Computed values

crystal  case  functional  remark  energy required to break the bond at T = 0 K [eV]
gas-phase dissociation AsH(tBu) → AsH + tBu  -  r2SCAN-D4//ωB97X-D3(BJ)  not checked against measurements  2.02
the gas-phase dissociation TaEtCl2 → TaCl2 + C2H5  -  B2GP-PLYP-D3(BJ)//ωB97X-D3(BJ)  not checked against measurements; a ground state's spin is unsure  2.88
splitting of a free Si$_2$H$_5$Cl molecule into neutral Si$_2$H$_5$ and Cl fragments  parent molecule: chlorodisilane  PBE0-D3(BJ)//ωB97X-D3(BJ)  not checked against measurements  4.43
gas-phase dissociation SH(OMe) → SH + OCH3  -  PBE0-D3(BJ)//ωB97X-D3(BJ)  not checked against measurements  2.39
the gas-phase dissociation NbF2Cl → NbFCl + F  -  PBE0-D3(BJ)//ωB97X-D3(BJ)  not checked against measurements  5.77
gas-phase dissociation RhCp(CO)(SMe2) → RhCp(CO) + Me2S  -  ωB97M-V//ωB97X-D3(BJ)  not checked against measurements; a ground state's spin is unsure  1.66
gas-phase dissociation EtPO3H2 → CH3CH2P(O)OH + OH  parent molecule: ethylphosphonic acid  r2SCAN-D4//ωB97X-D3(BJ)  not checked against measurements  4.85
the gas-phase dissociation TiOF → TiO + F  -  B2GP-PLYP-D3(BJ)//ωB97X-D3(BJ)  not checked against measurements  5.79
splitting of a free SiFBr$_2$I molecule into neutral SiBr$_2$I and F fragments  -  PBE0-D3(BJ)//ωB97X-D3(BJ)  not checked against measurements  6.03
gas-phase dissociation ZrCpBr → ZrCp + Br  -  ωB97M-V//ωB97X-D3(BJ)  not checked against measurements; a ground state's spin is unsure  4.93
loss of NH$_3$ from InH(NH$_3$) to give InH in the gas phase  -  B2GP-PLYP-D3(BJ)//ωB97X-D3(BJ)  not checked against measurements  0.37
gas-phase dissociation ZnMe(NEtMe) → Zn(NEtMe) + CH3  -  r2SCAN-D4//ωB97X-D3(BJ)  not checked against measurements  3.05